Computed values

At the DFT (PBEsol) level, an ordered TiSi0.5Ge0.5(100) slab (space group C2/m) (8.7 Å film) shows a mean distance to the nearest neighbour of 2.609 Å, a distance between the film's outermost nuclei of 6.701 Å and a shortest distance between two atoms of 2.594 Å.
According to PBE+D3(BJ), ordered In0.5Ga0.5S0.5Se0.5 (space group Cm) has a mean electron mass of 0.13 m_e.
At the BLYP level, a NaCl-type BiSc(001) slab (11.9 Å film) shows a density of states within about 0.2 eV of the Fermi level of 0.158 states/eV per atom.
According to DFT (LDA), intermetallic Ru2Al3 (space group I4/mmm) (remark: doubtful: it includes the strain energy of another functional's geometry) has an energy of formation of -0.68 eV/atom.
Experiment gives Na (bcc, Im-3m) a mean surface energy of 0.273 J/m² (polycrystal, ultrasonic measurement). At the DFT (r2SCAN) level, the (001) surface of Na (space group Pm-3n) (14.1 Å film) (remark: doubtful: it includes the strain energy of another functional's geometry) shows a surface energy of 0.24 J/m2.
At the MACE-MPA-0 (machine-learned potential) level, ZrSiN2O (space group Cc) shows an energy of formation of -1.77 eV/atom.
According to PBE+D3(BJ), an atomically thin sheet of ordered MoSe1.75S0.25 (space group R3m) (1 layer) has an energy of formation of -0.62 eV/atom.
At the PBE+D3(BJ) level, neutral gallium on the arsenic site in CuAu-I ordered In0.5Ga0.5As (under +1.5% of biaxial strain in the (001) plane, 32-atom cell, from the pure elements) (remark: doubtful: it includes the strain energy of another functional's geometry) shows a defect formation energy of 1.87 eV.
According to DFT (PBE), ordered Sn0.25Si0.75 (space group Cm) has a lattice constant a of 7.050 Å, a lattice constant b of 4.071 Å, a lattice constant c of 7.084 Å, a density of 3.514 g/cm³, a mean distance to the nearest neighbour of 2.430 Å and a mean distance from Si to its 4 nearest neighbours of 2.477 Å.
At the DFT (PBE) level, a thin (10-11)-oriented layer of nickel sulfide (Ni3S2) (about 8 Å thick, with V for the outermost Ni) shows a work function of 3.74 eV.
At the revPBE level, a gallium-for-zinc substitution in ordered Cd0.5Zn0.5S (space group R3m) (1 in 7) (remark: doubtful: it includes the strain energy of another functional's geometry) shows a substitution energy of 1.14 eV.
According to DFT (PBEsol), magnesium tin bromide (MgSn2Br6) (space group P-31m) has an energy of formation of -1.09 eV/atom.